Formula; Space group; System; Method; Remark; Result
monoclinic ZrO2; P21/c; Cl on O's site next to a vacancy of O, charge -1, on the O site with 3 Zr at 2.05 to 2.16 Å, atom: O with 4 Zr at 2.16 to 2.30 Å, 3.0 Å from the defect; HSE06 ΔSCF on r2SCAN geometries; such values missed their lab check; "core-level O 1s binding-energy shift (relative to the same site in the perfect crystal) -0.48 eV; core-level O 1s binding-energy shift (relative to the mean over O's sites in the perfect crystal) -0.23 eV"
clean Ti(0001) surface; -; "O atom (in C4MoO4; bonded to C) of reacted Mo(CO)6 (split into C4MoO4 (on Ti), C (on Ti), O (on Ti) and CO (on Ti)), coverage = 0.84/nm2"; RPBE ΔSCF on r2SCAN+rVV10 geometries; "not checked against measurements; other products may be lower; a charge-transfer final state, so the main line may lie higher"; core-level O 1s binding-energy shift (relative to O bonded to C in gaseous hexacarbonylmolybdenum, after adding the adsorbate-free surface's work function) -3.31 eV
amorphous InGaZn4O7 capped with amorphous Al2O3; -; "O atom (bonded to 2 Al at 1.81 to 1.92 Å and 2 Zn at 1.98 to 2.17 Å; 3.4 Å from the defect's centre; at the interface) at N on O's site with added H (charge 0; 1.7 Å into the amorphous InGaZn4O7 from the interface) in a stack"; r2SCAN ΔSCF on HSE06 geometries; "atoms' shifts narrowly missed their lab check; one small model of the interface"; core-level O 1s binding-energy shift (relative to the mean line inside the atom's own layer without the defect) -0.04 eV
HfO2-on-SiO2 dielectric stack on the (001) surface of silicon; -; "O atom (bonded to 1 Si at 1.72 Å and 2 Hf at 2.03 to 2.17 Å; 1.9 Å from the defect's centre; 0.3 Å into the amorphous SiO2 from the SiO2/HfO2 interface nearest the channel's upper face) at an O vacancy (charge +2; 0.5 Å into the amorphous SiO2 from the SiO2/HfO2 interface nearest the channel's upper face) in a stack"; HSE06 ΔSCF; "atoms' shifts narrowly missed their lab check; one small model of the interface; includes a wider rearrangement of the stack; the defect has rebonded away from its first site; a final state kept from drawing electrons into an empty level"; core-level O 1s binding-energy shift (relative to the same atom without the defect) 1.23 eV
nitrided SiO2/Si(001); -; "O atom (bonded to 1 P at 1.63 Å and 1 Si at 1.63 Å with an angle of 126°; bonded to the added P; 4.4 Å into the amorphous SiO2 from the other interface) at a Si dangling bond (backed by three O) with P in place of the Si (charge 0; 5.9 Å into the amorphous SiO2 from the interface) in a stack"; PBEsol ΔSCF on HSE06 geometries; "atoms' shifts narrowly missed their lab check; one small model of the interface"; "core-level O 1s binding-energy shift (relative to the mean line inside the amorphous SiO2 without the defect) -0.29 eV; initial-state part of the O 1s shift (relative to the mean line inside the amorphous SiO2 without the defect) 0.17 eV; final-state (screening) part of the O 1s shift (relative to the mean line inside the amorphous SiO2 without the defect) -0.46 eV"
amorphous In-Ga-Zn oxide (In:Ga:Zn = 1:4:1); -; "O atom (of a hydroxyl; neighbours Ga at 1.88 Å (which has 4 O), In at 2.10 Å (6 O); H at 0.974 Å; 0.97 Å from the defect) at interstitial H (charge -1; as a hydroxyl; nearest metals Ga at 2.5 Å, Ga at 2.6 Å, In at 2.8 Å, Ga at 2.8 Å and Ga at 3.6 Å)"; HSE06 ΔSCF on r2SCAN geometries; "a learned potential made the glass; metals trap two of the electrons, and in HSE06 such forms are almost never as stable as charge +1; without the cell's charged background, about 0.2 eV higher per unit of positive charge"; core-level O 1s binding-energy shift (relative to its element's mean in the defect-free film) 1.03 eV
a-Ga-Zn-O (cation ratio Ga:Zn = 1:5); -; O atom (of those within 4 Å) whose 1s level changes most at an O vacancy holding one H (charge +1); r2SCAN ΔSCF; "not checked against measurements; a learned potential made the glass; without the cell's charged background, about 0.2 eV higher per unit of positive charge; some sites include a lasting rearrangement of the glass"; core-level O 1s binding-energy shift (relative to its element's mean in the defect-free film, mean over the 3 sites where it's bonded to 4 Zn) 0.30 eV
amorphous InGa3Zn2O8 capped with amorphous HfO2; -; "O atom (bonded to 1 H at 0.97 Å, 1 Ga at 1.91 Å and 1 Zn at 1.92 Å; bonded to the added H; 1.5 Å into the amorphous InGa3Zn2O8 from the interface) at Al on Ga's site with added H (charge +1; 1.4 Å into the amorphous InGa3Zn2O8 from the interface) in a stack"; r2SCAN ΔSCF on HSE06 geometries; "atoms' shifts narrowly missed their lab check; one small model of the interface"; core-level O 1s binding-energy shift (relative to the same atom without the defect) 2.15 eV
non-crystalline In–Ga–Zn oxide with [In]:[Ga]:[Zn] = 3:1:1; -; "O atom (neighbours Ga at 2.04 Å (which has 5 O), In at 2.14 Å (5 O), Zn at 2.18 Å (4 O), In at 2.29 Å (6 O); 2.96 Å from the defect) at an O vacancy (charge +2; the missing O was bonded to 4 In; nearest metals In at 2.2 Å, In at 2.6 Å, In at 2.7 Å, In at 3.1 Å and In at 3.6 Å)"; r2SCAN ΔSCF; "not checked against measurements; a learned potential made the glass; without the cell's charged background, about 0.2 eV higher per unit of positive charge"; core-level O 1s binding-energy shift (relative to its element's mean in the defect-free film) 0.43 eV
amorphous In3GaZn2O8 capped with amorphous Al2O3; -; "O atom (bonded to 2 Ga at 1.89 Å and 1 In at 2.15 Å; 4.5 Å from the defect's centre; 1.1 Å into the amorphous In3GaZn2O8 from the interface) at an O vacancy (charge +2; 1.1 Å into the amorphous In3GaZn2O8 from the interface) in a stack"; HSE06 ΔSCF; "atoms' shifts narrowly missed their lab check; one small model of the interface; includes a wider rearrangement of the stack; not converged with the cell's size"; core-level O 1s binding-energy shift (relative to the same atom without the defect) 1.33 eV
amorphous In-Ga-Zn oxide (In:Ga:Zn = 3:2:1); -; "O atom (neighbours Ga at 1.91 Å (which has 4 O), In at 2.05 Å (5 O), In at 2.14 Å (5 O); 2.52 Å from the defect) at an O vacancy holding one H (charge -1; as H on metal; the missing O was bonded to 2 In, 1 Ga and 1 Zn; nearest metals Ga at 1.9 Å, Zn at 2.1 Å, In at 2.2 Å, In at 2.4 Å and In at 3.6 Å)"; r2SCAN ΔSCF; "not checked against measurements; a learned potential made the glass; it may ionize in a larger cell; metals trap two of the electrons, and in HSE06 such forms are almost never as stable as charge +1; without the cell's charged background, about 0.2 eV higher per unit of positive charge"; core-level O 1s binding-energy shift (relative to its element's mean in the defect-free film) -0.78 eV
Al2O3/GaN(0001); -; "O atom (bonded to 3 Al at 1.72 to 1.91 Å; 4.0 Å from the defect's centre; 3.4 Å into the amorphous Al2O3 from the interface at the N face (000-1) of GaN) at interstitial H (charge -1; 5.2 Å into the amorphous Al2O3 from the interface at the Ga face (0001) of GaN) in a stack"; PBEsol ΔSCF on HSE06 geometries; "atoms' shifts narrowly missed their lab check; one small model of the interface; the glass has partly ordered; atoms move off their sites"; "core-level O 1s binding-energy shift (relative to the mean line inside the amorphous Al2O3 without the defect) -0.91 eV; initial-state part of the O 1s shift (relative to the mean line inside the amorphous Al2O3 without the defect) -0.81 eV; final-state (screening) part of the O 1s shift (relative to the mean line inside the amorphous Al2O3 without the defect) -0.10 eV"